Within rVV10, CdSn$_2$Br$_6$ (C2/m) is found to have an average distance from Br to its 3 nearest neighbors of 2.998 Å.
Within r2SCAN+rVV10, Pb$_4$Te$_2$Br$_3$Cl (Cm) is found to have an average distance from Br to its 3 nearest neighbors of 3.048 Å and an average distance from Cl to its 3 nearest neighbors of 2.927 Å.
As$_4$Se$_4$I$_3$Br (Cm) was studied in r2SCAN+D3(BJ), where its average distance from Br to its 3 nearest neighbors equals 2.938 Å and its average distance from I to its 3 nearest neighbors equals 3.055 Å.